pristine RuAl (110) facet, surface Ru atom (bonded to H, 6 Al and 4 Ru, and to C and Ga of the adsorbate; 0.2 Å above the adsorbate-free surface's top heavy atom) beside intact adsorbed GaEt3, θ = 1.00 nm⁻²; RPBE ΔSCF on r2SCAN+rVV10 geometries (remark: its lab check passed, but had no case like this; partly dissociated, with a bond stretched by over 18%; at best metastable, as a reacted form is lower); EB(Ru 3d5/2) − EB(substrate Ru 3d5/2): 0.11 eV